Si hopping along Si⁰-Si²⁺-O at a Si(001)/SiO2 interface, model A (entry 20: Si-Si 2.36 Å, Si-O-Si 139°) / HSE / formation energy referenced to the atom in crystalline Si 4.14 eV
B jump along Si(0)-Si(+1)-O (entry 29, Si-Si distance 2.37 Å, Si-O-Si angle 141°) in model A of the Si(001)-SiO2 interface strained by -1.2% / HSE06 (VASP, on relaxed structures) / formation energy referenced to the atom in crystalline Si 1.28 eV